DFT results

We ran DFT-r2SCAN on B2 MgSc (Pm-3m) (-1.6% uniaxial strain along [110]) and found that its crystallographic density D_x is 2.489 g/cm^3, its average nearest-neighbor distance is 3.097 angstrom, its shortest center-to-vertex distance in the Sc coordination polyhedron is 3.097 angstrom, its maximum first-shell Sc–neighbour separation r_max is 3.119 angstrom and its avg. transverse strain ε_T is 0.444 %.